DFT results

MnPd2 (Pnma, orthorhombic), -1% (001) biaxial strain | DFT (PBEsol) | net magnetic moment 0.00 μB/atom
TiPO3, freestanding sheet | DFT (PBE) | net magnetic moment 0.18 μB/atom
Na3Li5CrO6 (P63cm, hexagonal) | PBE+U | net magnetic moment 0.13 μB/atom
Ca2Cr2O5 (Pbam, orthorhombic), (001)-plane biaxial strain: +2%, cell clamped out of plane | DFT (r2SCAN) (remark: not the ground state) | net magnetic moment 0.67 μB/atom
Ba4ZrMn3O12 (R-3m) | PBE+U | net magnetic moment 0.15 μB/atom
Rb3V2F9 (P63/mmc, hexagonal) | PBE+U | net magnetic moment 0.29 μB/atom
W2Mn3Si (P63/mmc, hexagonal) | AM05 | net magnetic moment 0.62 μB/atom
Ca2TiCrO6 (P4/mmm) | DFT (r2SCAN) | net magnetic moment 0.20 μB/atom
NiNbO4 (P2/c, monoclinic), fixed FeNbO4 cell | DFT (r2SCAN) | net magnetic moment 0.17 μB/atom
Co3Pd (C2/m, monoclinic) | WC | net magnetic moment 1.36 μB/atom
CrNbN2 (P4/mmm, tetragonal) | DFT (PBEsol) | net magnetic moment 0.56 μB/atom
CuMnO2 (P-1, triclinic), +2.4% (100) biaxial strain | DFT (PBE) | net magnetic moment 0.00 μB/atom
Co2Ge (Pnma, orthorhombic), -1% (010) biaxial strain | vdW-DF2 | net magnetic moment 0.34 μB/atom
IrRhCo2 (R-3m) | DFT (PBEsol) (remark: doubtful) | net magnetic moment 0.98 μB/atom
Co2NCl (P3m1, trigonal) | DFT (r2SCAN) | net magnetic moment 0.98 μB/atom
HfTi2VO8 (Cm), +3% biaxial strain in the (001) plane, other dimensions held | PBE+U | net magnetic moment 0.08 μB/atom
FeMn2CSn (P4/mmm, tetragonal) | DFT (LDA) | net magnetic moment 0.46 μB/atom
Mn3Pt5SnSb (R-3m, rhombohedral) | DFT (PBE) | net magnetic moment 1.28 μB/atom
LaMn2Si2 (I4/mmm, tetragonal) | revPBE | net magnetic moment 0.70 μB/atom; vs expt.: saturation moment per atom = 0.616 μB (ThCr2Si2 type, powder, 4.2 K, at 20 kOe, Faraday method)
TiSiCSn (P3m1, trigonal) | MS2 | net magnetic moment 0.07 μB/atom
NiSnO2Cl2, freestanding sheet, uniaxial strain of +1.5% parallel to the shortest primitive vector | rSCAN | net magnetic moment 0.33 μB/atom
ZrTiCr2Fe2 (Amm2, orthorhombic), -3% (010) biaxial strain | DFT (PBE) | net magnetic moment 0.24 μB/atom
V2GeO2, freestanding sheet | DFT (PBEsol) | net magnetic moment 0.41 μB/atom
MoCrO4 (Cmm2) | DFT (PBEsol) | net magnetic moment 0.00 μB/atom
Na2Mn3BiO8 (R-3m, rhombohedral) | PBE+U | net magnetic moment 0.00 μB/atom
AgCoAl (R3m, rhombohedral) | DFT (PBEsol) | net magnetic moment 0.31 μB/atom
BaCaV2O6 (P-6m2, hexagonal) | DFT (PBE) | net magnetic moment 0.05 μB/atom
RbK2Mn3F9 (P63/mmc) | PBE+U | net magnetic moment 0.00 μB/atom
Co5Cu3 (Fmm2), -1% biaxial strain in the (010) plane | DFT (LDA) | net magnetic moment 0.94 μB/atom
Gd2O2S (P-3m1, trigonal), fixed Lu2O2S cell | DFT (PBEsol) | net magnetic moment 2.80 μB/atom
Fe3GaO6 (R3, rhombohedral), (0001)-plane biaxial strain: +1%, cell clamped out of plane | mBJ | net magnetic moment 0.50 μB/atom
RbFeAsO4 (Pna21, orthorhombic) | DFT (r2SCAN) | net magnetic moment 0.57 μB/atom